PtCoO2 [R-3m] by PBE → mean Fermi speed 6.481 10⁵ m/s
Nb2AsP [Imm2] by PBE → mean Fermi speed 3.164 10⁵ m/s
rock-salt LaSb [Fm-3m] by rev-vdW-DF2 → mean Fermi speed 6.026 10⁵ m/s
TaPbSe2 [P-6m2] by AM05 → mean Fermi speed 5.288 10⁵ m/s
InAlNSb [P3m1] by r2SCAN (remark: doubtful) → mean Fermi speed 4.699 10⁵ m/s
hcp rhodium by PBE (remark: doubtful) → mean Fermi speed 3.853 10⁵ m/s
Ag3Pd [Pm-3m] by RPBE → mean Fermi speed 9.353 10⁵ m/s
MgLiBi [F-43m] by rSCAN → mean Fermi speed 6.288 10⁵ m/s
ZrTiN2 [P-6m2] by PBE (remark: doubtful) → mean Fermi speed 4.235 10⁵ m/s
InGaNSb [R3m] by PBEsol (remark: doubtful) → mean Fermi speed 4.490 10⁵ m/s
In2CO [R3m] by r2SCAN (remark: doubtful) → mean Fermi speed 3.764 10⁵ m/s
TiAg [P4/nmm] by r2SCAN (remark: doubtful) → mean Fermi speed 4.750 10⁵ m/s
NiCu [C2/m] by LDA → mean Fermi speed 2.404 10⁵ m/s
Ba2GeSi [Amm2] by AM05 (remark: doubtful) → mean Fermi speed 3.153 10⁵ m/s
WMn2Sn [Fm-3m] by PBE → mean Fermi speed 2.827 10⁵ m/s
MnCoS2 [P-3m1] by PBE (remark: doubtful) → mean Fermi speed 3.191 10⁵ m/s
PtSSe [P3m1] by LDA → mean Fermi speed 3.561 10⁵ m/s
L12 Pt3Zn [Pm-3m] by PBE (remark: doubtful) → mean Fermi speed 4.108 10⁵ m/s
TiS2 [P-3m1] by LDA → mean Fermi speed 3.554 10⁵ m/s
CdSe [Fm-3m] by PBEsol+D3(BJ) → mean Fermi speed 4.236 10⁵ m/s
TaW2 [P-3m1] by PBEsol (remark: doubtful) → mean Fermi speed 7.272 10⁵ m/s
ZrSeTe [R3m] by PBE+D3(BJ) → mean Fermi speed 2.232 10⁵ m/s
RhAl3 [Pm-3m] by LDA (remark: doubtful) → mean Fermi speed 6.017 10⁵ m/s
CsCl-type LiAg [Pm-3m] by r2SCAN+D3(BJ) (remark: doubtful) → mean Fermi speed 9.348 10⁵ m/s